DFT results

Formula, Space group, Case, Method, Mean Bader charge on 2 Ti atoms at 3.5 Å from the defect centre [e], Bader partial charge q on one oxygen atom lying 3.6 Å from the defect center [e], Mean Bader charge on 2 Ti atoms at 3.6 Å from the defect centre [e], Bader partial charge q on one oxygen atom lying 4.7 Å from the defect center [e]
rutile TiO2, P4_2/mnm, "chromium replacing titanium (Cr_Ti), in the q = +2 charge state", r2SCAN, 2.33, -1.16, 2.32, -1.14